DFT results

According to r²SCAN+rVV10, the reaction O-Zr(NEtMe)3* + NH2 → O-Zr(NEtMe)2(NMeCHMe)* + NH3 (hydrogen abstraction by a radical; following O-H* + Zr(NEtMe)4 → O-Zr(NEtMe)3* + HNEtMe; the grafted Zr is bonded to one O and one OH of the surface) on α-cristobalite SiO2(101) with 4.9 single silanols per nm² (1.63 nm² cell) (remark: not checked against measurements) has an energy of the separated products relative to the separated reactants of -0.78 eV, an E(separated products) − E(separated reactants) at the best site found of -0.95 eV, a reaction energy ΔE_r before product desorption, referenced to the separated reactants of -1.00 eV and a desorption energy E_des of the gaseous product of 0.22 eV.

At the HSE06-D3(BJ)//r²SCAN+rVV10 level, the etch step F2(g) → F (on a further Ge) + F (on the site's own Ge), with none of the surface's bonds parted, though Ge-Ge is stretched to 3.0 Å (the first reaction of F2 near the Ge-Ge back bond of (*Ge)2GeF2; once the site has reacted with 1 HF) on H-terminated Ge(100)-(2×1) (one H per dimer atom) (1.28 nm² cell) (remark: not checked against measurements; its electronic state is in doubt) shows a ΔE (separated reactants → product) of -3.79 eV.

At the RPBE//rev-vdW-DF2 level, SiF₄* dissociation to SiF₃* + F* over F-precovered (9.6 nm⁻²), Si-terminated tetragonal WSi₂(112) (1.24 nm² cell) (remark: not checked against measurements; the surface itself rearranges; the layer rearranges into a higher form than its reference, and a lower one may exist; an adsorbed state may be short-lived; may include a further rebuilding of the surface) shows a reaction energy for separately adsorbed reactants and products of 1.33 eV.

According to r²SCAN+rVV10, the etch step *RuO3 + *F → RuO3F(g) (the Ru is an adatom, and takes F from the terrace) on Ru(101̄0) with a terrace F density of 1.1 per nm² (0.92 nm² cell) (remark: not checked against measurements; its electronic state is in doubt; r2SCAN+rVV10's magnetism here may be an artefact; the initial surface has a lower form) has a ΔE_rxn (to adsorbed products) of -0.09 eV.